Calculated properties

We ran hybrid DFT (HSE06) on H substituting for O (site 3 of 4) in YLuGe2O7 (C2) (1 in 21) and found that its lattice constant a is 6.920 Å, its lattice constant b is 9.158 Å, its lattice constant c is 4.985 Å, its mean distance from the doped site to its 2 nearest neighbours is 1.745 Å and its change in volume per atom is 0.971 %. We ran DFT (r2SCAN) on Li-site Se (Se_Li) in ferroelectric lithium metatantalate (R3c) (1 in 8) and found that its lattice constant a is 5.240 Å, its mean distance from the doped site to its 6 nearest neighbours is 2.524 Å and its change in volume per atom is 3.295 %. We ran DFT (r2SCAN) on C-site Se (Se_C) (next to 3 Nb and 3 Ti) in Nb3TiC2N2 (R3m) (1 in 8) and found that its lattice constant a is 3.159 Å, its lattice constant c is 31.05 Å, its mean distance from the doped site to its 6 nearest neighbours is 2.467 Å and its change in volume per atom is 3.922 %. We ran DFT (r2SCAN) on Zr-site Ti (Ti_Zr) in Ru2NbZr (P4/mmm) (1 in 8) and found that its lattice constant a is 3.183 Å, its lattice constant c is 6.442 Å, its mean distance from the doped site to its 8 nearest neighbours is 2.743 Å and its change in volume per atom is -1.055 %. When Ga-site Zn (Zn_Ga) in GaAuSc (P-62m) (16.7% Zn) is calculated with DFT (r2SCAN), the lattice constant a is 7.318 Å, the lattice constant c is 3.515 Å, the mean distance from the doped site to its 4 nearest neighbours is 2.690 Å and the change in volume per atom is -0.378 %. We ran hybrid DFT (HSE06) on Zr6CI12 (R-3) and found that its lattice constant a is 14.89 Å and its lattice constant c is 10.55 Å. In the lab, it shows a = 14.508, c = 10.007 Å (hexagonal axes). We ran DFT (r2SCAN) on In substituting for Pd in TiPd (P4/mmm) (1 in 16) and found that its lattice constant a is 2.818 Å, its lattice constant c is 3.904 Å, its mean distance from the doped site to its 12 nearest neighbours is 2.853 Å and its change in volume per atom is 1.292 %. We ran DFT (r2SCAN) on Al2Pd4YLa (P-6m2) and found that its lattice constant a is 4.389 Å and its lattice constant c is 9.459 Å.